Task: estimate the DFT (r2SCAN) result for Ba8Sr8Ca7GdMo8O47N (space group P1, #1).
Answer: shear elastic modulus 58 GPa and Young's modulus of elasticity 150 GPa

Q: What does DFT (r2SCAN) give for NbW4 (space group I4/m, #87)?
A: The E_f is -0.05 eV per atom.

Q: What does DFT (r2SCAN) give for pyrochlore Bi2Ru2O7?
A: The largest atomic magnetic moment is 0.97 μB, the volume magnetization μ0M is 0.00 T, the modulus of the electron spin polarization P(EF) is 0.00 % and the energy gain of the FM state over the most stable alternative spin configuration is -79 meV per magnetic atom.

Task: estimate the DFT (r2SCAN) result for Hf3WN6 (space group Ia-3, #206).
Answer: compression modulus 249 GPa

Q: What does DFT (r2SCAN) give for a (001)-oriented V3Ni9Cu3Zn surface (space group P21/m, #11) (spin-unpolarized)?
A: The work function Φ is 4.93 eV.

Task: estimate the DFT (r2SCAN) result for BaTh4(AsO4)6 (space group C2, #5).
Answer: density 6.01 g cm⁻³, energy above the convex hull of competing phases -20 meV per atom and cohesive energy of the solid 5.68 eV per atom

Task: estimate the hybrid DFT (HSE06) result for AgAlSiSe4 (space group I-4, #82).
Answer: computed energy gap 3.15 eV

Task: estimate the r²SCAN+U, at the ground state's structure result for olivine-type Ca2SiS4.
Answer: estimated depth of the Ce³⁺ 5d level below the conduction band edge 1.28 eV